Cd6S3Se2Te in Cm, +1% uniaxial strain along [100] by PET-OMat-S (machine-learned potential) => total energy per atom referenced to zero strain 0.401 meV/atom, uniaxial stress (+ tensile, − compressive) 0.453 GPa
rhombohedral cadmium zinc oxide (Cd3Zn2O5) in R-3m, #166, uniaxial strain ε = +2% along [0001] by PET-MAD-S 1.6 (machine-learned potential) => total energy per atom referenced to zero strain 2.674 meV/atom, uniaxial stress (+ tensile, − compressive) 3.743 GPa
MnSe in Pmc21, -3% uniaxial strain along [100] by PET-OMat-S+D3(BJ) (machine-learned potential) (remark: doubtful) => total energy per atom referenced to zero strain 2.690 meV/atom, uniaxial stress (+ tensile, − compressive) -1.070 GPa
orthorhombic indium gallium aluminum antimonide (In2GaAlSb4) in Fmm2, #42, ε_biax = +1.5% in the (001) plane by MACE-MPA-0+D3(BJ) (machine-learned potential) => total energy per atom referenced to zero strain 2.333 meV/atom, average in-plane stress (tensile positive) 0.783 GPa
orthorhombic Mg-Co-Ni-Sn compound MgCo3Ni3Sn6 in Cmm2, #35, ε_biax = +1.6% in the (001) plane by PET-OMat-S (machine-learned potential) => total energy per atom referenced to zero strain 5.391 meV/atom, average in-plane stress (tensile positive) 3.172 GPa
tetragonal scandium indium nitride (ScInN2) in P4/mmm, #123, uniaxial strain ε = -1.5% along [001] by DFT (PBEsol) => total energy per atom referenced to zero strain 2.202 meV/atom, uniaxial stress (+ tensile, − compressive) -3.869 GPa
cubic SnBaO3, ε_biax = +2% in the (111) plane by r2SCAN+D3(BJ) => total energy per atom referenced to zero strain 11.31 meV/atom, average in-plane stress (tensile positive) 6.478 GPa
monoclinic indium aluminum nitride (InAl7N8) in Cm, #8, uniaxial strain ε = -0.8% along [100] by PET-OMat-S (machine-learned potential) => total energy per atom referenced to zero strain 0.630 meV/atom, uniaxial stress (+ tensile, − compressive) -2.257 GPa
Mo2SeTe3 in P3m1, -3% uniaxial strain along [0001] by rev-vdW-DF2 => total energy per atom referenced to zero strain 4.041 meV/atom, uniaxial stress (+ tensile, − compressive) -1.820 GPa
orthorhombic MnSiN2 in Pna2_1, #33, ε_biax = +3.6% in the (001) plane by DFT (PBEsol) (remark: doubtful) => total energy per atom referenced to zero strain 24.24 meV/atom
rhombohedral Ge5Si9 in R3m, #160, ε_biax = +1.5% in the (10-10) plane by MACE-MPA-0 (machine-learned potential) => total energy per atom referenced to zero strain 4.764 meV/atom, average in-plane stress (tensile positive) 2.341 GPa
monoclinic WAs2O7 in P2_1/c, #14, ε_biax = +1.6% in the (010) plane by DFT (LDA) => total energy per atom referenced to zero strain 2.181 meV/atom, average in-plane stress (tensile positive) 1.604 GPa
monoclinic manganese platinum oxide (MnPt3O8) in C2/m, #12, biaxially strained by +1.5% in the (001) plane, cell otherwise fixed by MACE-MPA-0 (machine-learned potential) => total energy per atom referenced to zero strain 4.615 meV/atom, average in-plane stress (tensile positive) 4.080 GPa
monoclinic SbAsF6 in Pm, #6, +5.4% [100]/[010] shear strain by PET-MAD-S 1.6+D3(BJ) (machine-learned potential) (remark: doubtful: it relaxed to a cell whose proportions differ from the given one's by over 8%) => total energy per atom referenced to zero strain 1.082 meV/atom, shear stress 0.387 GPa
SnO, sheet, +2.25% uniaxial strain in its plane, at right angles to a shortest lattice vector, other dimensions held by DFT (PBE) => total energy per atom referenced to zero strain 1.649 meV/atom, uniaxial membrane stress (negative in compression) 0.762 N/m
trigonal hafnium tantalum vanadium nitride (HfTaV4N6) in P3m1, #156, biaxially strained by -2.4% in the (10-10) plane, cell otherwise fixed by DFT (r2SCAN) (remark: doubtful) => total energy per atom referenced to zero strain 26.62 meV/atom